Computed values

At the PBEsol on HSE06 geometries level, Nb on Sn's site next to Zn on Sn's site in rutile SnO2 [P42/mnm] (charge +1, spin 1, about C1 symmetry, nucleus: Zn with 4 O at 1.93 to 2.22 Å, part of the defect, 2.32 Å from the atom with the most spin) (remark: not a gapped ground state in this method; the isotropic part lacks core polarization) shows a ⁶⁷Zn Fermi contact parameter a of -8.16 MHz and an axial component (A∥ − A_iso)/2 of the ⁶⁷Zn hyperfine tensor of 0.87 MHz.
According to DFT-HSE06, Ga on Al's site next to a vacancy of Al in θ-Al2O3 [C2/m] (charge -2, spin 1/2, on the Al site with 4 O at a mean 1.77 Å and the Al site with 4 O at a mean 1.77 Å, about C1 symmetry, nucleus: Al with 6 O at 1.84 to 1.97 Å, part of the defect, 3.54 Å from the atom with the most spin) (remark: the isotropic part lacks core polarization) has an isotropic hyperfine parameter a for ²⁷Al of -0.33 MHz and a ²⁷Al anisotropic hyperfine constant b (A∥ = a + 2b) of 0.44 MHz.